We ran binary-encounter-Bethe (BEB) theory on G0W0 levels//ωB97X-D3(BJ) on gaseous TaCl4(NC4H8) (name: tetrachloro(pyrrolidino)tantalum) (remark: not checked against measurements) and found that its total electron-impact ionization cross section at 70 eV is 31.2 Å², its total electron-impact ionization cross section at 100 eV is 30.0 Å², its total electron-impact ionization cross section at 200 eV is 23.4 Å², its total electron-impact ionization cross section at 500 eV is 13.5 Å² and its total electron-impact ionization cross section at 1000 eV is 8.16 Å².
When gaseous GaCl2(hmds) (name: (bis(trimethylsilyl)amido)dichlorogallium) is calculated with binary-encounter-Bethe (BEB) theory on Hartree-Fock orbitals with an ωB97M-V threshold (remark: not checked against measurements), the total electron-impact ionization cross section at 70 eV is 32.7 Å², the total electron-impact ionization cross section at 100 eV is 31.8 Å², the total electron-impact ionization cross section at 200 eV is 25.1 Å², the total electron-impact ionization cross section at 500 eV is 14.8 Å² and the total electron-impact ionization cross section at 1000 eV is 8.99 Å².